| Compound | Symmetry | Case | Method | Remark | Result |
|---|---|---|---|---|---|
| 2H-WSe2 | No. 194 | Mo_{W}–H_{i} pair, 2H polytype, at the measured lattice, charge +1, Cs symmetry, local vibrational mode: the 2nd highest of 3 found about its light atoms | HSE06 | - | harmonic wavenumber ν̃ 1369 cm⁻¹ |
| Ge(100)-(2×1), with one SH and one H on each dimer, and every SH on the same side of the row | - | band of the S-H stretch of SH bonded to Ge (one mode per cell) at the reacting site before the step S-H* + HfCl4 → S-HfCl3* + HCl, 1.3 nm² cell | PBEsol | - | band position (harmonic approximation) 2580 cm⁻¹ |
| hydroxylated α-cristobalite SiO2(101) (single silanols, 4.9 OH/nm²) | - | band of the skeletal bend at C bonded to three C and Ru (the 3rd highest in wavenumber of 4 such; 2 modes per cell) at the reacting site after the step O-H* + Ru(EtCp)(dmpd) → O-Ru(dmpd)* + EtCpH (dmpd = 2,4-dimethylpentadienyl), in-plane cell area of 1.6 nm² | rev-vdW-DF2 | such values missed their lab check in r2SCAN+rVV10; the product may have lower forms | intensity-weighted harmonic frequency ΣI_iω_i/ΣI_i 530 cm⁻¹ |
| amorphous InGaZnO4 with 6.9 OH per nm² | - | band of the O-H stretch of OH bonded to two Zn (one mode per cell) at the reacting site before the step O-H* + O-ZnEt* → (O)2Zn* + C2H6 (earlier: ZnEt2 binds at O-H and loses Et as C2H6), 1.2 nm² cell | PBEsol | such values missed their lab check in r2SCAN+rVV10; one small patch, and a learned potential made the glass | band position (harmonic approximation) 3646 cm⁻¹ |
| β-Si3N4(0001) with 6.0 NH2/nm² and 6.0 NH/nm² | - | band of the symmetric N-H stretch of NH2 bonded to Hf and N (one mode per cell) at the reacting site after the step N-HfCl3* + N2H4 → N-HfCl2(NHNH2)* + HCl (earlier: HfCl4 binds at N-H and loses Cl as HCl), in-plane cell area of 1.5 nm² | rev-vdW-DF2 | such values missed their lab check in r2SCAN+rVV10; the product may have lower forms | band position (harmonic approximation) 3289 cm⁻¹ |
| 4H-SiC | No. 186 | C_{Si}–Mg_{Si} pair, 4H polytype, charge +1, Cs symmetry, local vibrational mode: the highest of 4, mainly a stretch of C-C | PBEsol at r2SCAN's lattice | the ground state's spin is unsure | harmonic wavenumber ν̃ 1213 cm⁻¹ |
| clean (110) surface of molybdenum | - | loss peak (mostly the C-H stretch of CH3 bonded to Mo and Si; the higher in wavenumber of 2 such) in the infrared difference spectrum (after less before, reacting groups only, field normal to the surface, 20 cm-1 line width) of the step F* + SiMe3* → SiMe3F (earlier: SiMe3F dissociates at its bond to F), in-plane cell area of 1.1 nm² | r2SCAN+rVV10 | such values missed their lab check in r2SCAN+rVV10; the product may have lower forms | band position (harmonic approximation) 3028 cm⁻¹ |
| hydroxylated monoclinic ZrO2(-111) slab carrying 4.5 bridging OH groups per square nanometer | - | band of the bend of OH bonded to Hf and two Zr (the lower in wavenumber of 2 such; one mode per cell) at the reacting site after the step O-H* + O-HfCl3* → (O)2HfCl2* + HCl (earlier: HfCl4 binds at O-H and loses Cl as HCl), in-plane cell area of 1.3 nm² | r2SCAN+rVV10 | such values missed their lab check in r2SCAN+rVV10; the product may have lower forms | band position (harmonic approximation) 590 cm⁻¹; harmonic frequency with H replaced by D 476 cm⁻¹ |